Simulation summary

Ga$_{4}$Ir$_{5}$Mo (space group No. 123) by r2SCAN meta-GGA => volume 14.0 Å³/atom
BiCa$_{3}$Pd$_{8}$ (space group No. 160) by r2SCAN meta-GGA => calculated band gap 0.00 eV
AuIn$_{2}$Ni (space group No. 164) by r2SCAN meta-GGA => elastic constant (C11) 121 GPa, elastic constant (C12) 87.4 GPa, elastic constant (C13) 70.6 GPa, elastic constant (C33) 196 GPa, elastic constant (C44) 38.1 GPa, elastic constant (C14) 9.3 GPa
Mg$_{2}$MnN$_{4}$Ti (space group No. 10) by r2SCAN meta-GGA => bulk over shear modulus 1.26, longitudinal sound speed 9.86 km/s, transverse sound speed 6.13 km/s, mean sound speed 6.75 km/s, Debye temperature 952 K, minimum lattice thermal conductivity 2.8 W/(m K)
Cl$_{8}$K$_{2}$Mn$_{3}$ (space group No. 166) by r2SCAN+U+rVV10 shifted to the HSE06 gap => refractive index at long wavelengths 1.68, electronic permittivity 2.82, refractive index at 589 nm 1.70, birefringence at long wavelengths 0.013, birefringence at 589 nm 0.014, Abbe number 43
RbAgNdCl5 (space group C2/c) by r2SCAN+rVV10 shifted to the HSE06 gap (remark: 4f levels left out) => onset of direct absorption at 1 per μm 4.99 eV, calculated onset above band gap 0.21 eV, onset of direct absorption at 10 per μm 5.33 eV, direct absorption at 589 nm 0.00 per μm, efficiency of an ideal solar cell 0.5 μm thick by direct absorption 0.0 %
Hf4AuInN2 (space group P-6m2) by r2SCAN meta-GGA => absorption of a small sphere in water (400 to 700 nm) 16 μm²/μm³, absorption of a small sphere in water (700 to 1350 nm) 3.9 μm²/μm³
CrO$_{6}$SbTi (space group No. 102) by r2SCAN+U => distance to the next valence band of its spin 0.00 eV
B$_{5}$K$_{2}$O$_{12}$SrV (space group No. 4) by r2SCAN meta-GGA => elastic constant (C11) 126 GPa, elastic constant (C12) 25.6 GPa, elastic constant (C13) 39.7 GPa, elastic constant (C22) 56.4 GPa, elastic constant (C23) 35.2 GPa, elastic constant (C33) 110 GPa
In$_{4}$Rh$_{5}$Sc (space group No. 123) by r2SCAN meta-GGA => nearest neighbours (Sc–Rh) 2.76 Å, nearest neighbours (Rh–In) 2.77 Å
Br$_{3}$RbSe (space group No. 1) by HSE06 hybrid DFT => calculated band gap 2.72 eV
AgCaF$_{6}$ (space group No. 2) by r2SCAN meta-GGA => bulk over shear modulus 2.22, longitudinal sound speed 4.22 km/s, transverse sound speed 2.24 km/s, mean sound speed 2.50 km/s, Debye temperature 310 K, minimum lattice thermal conductivity 0.84 W/(m K)
Ba2CaMg9 (space group R-3m) by r2SCAN meta-GGA => states at the Fermi level per eV per atom of its element (Ba 5d) 1.35, states at the Fermi level per eV per atom of its element (Ca 3d) 0.94
Ba$_{2}$GaGePt$_{6}$ (space group No. 166) by r2SCAN meta-GGA => mean interband ε2 from 800 to 2500 nm 26
O$_{9}$Ru$_{3}$Sr (space group No. 11) by r2SCAN meta-GGA => bulk over shear modulus 1.49, longitudinal sound speed 6.53 km/s, transverse sound speed 3.89 km/s, mean sound speed 4.30 km/s, Debye temperature 557 K, minimum lattice thermal conductivity 1.5 W/(m K)
S$_{8}$TaTi$_{3}$ (space group No. 166) by r2SCAN+rVV10 => mean Bader basin volume (Ti) 8.7 Å³, mean Bader basin volume (Ta) 11.8 Å³, mean Bader basin volume (S) 25.0 Å³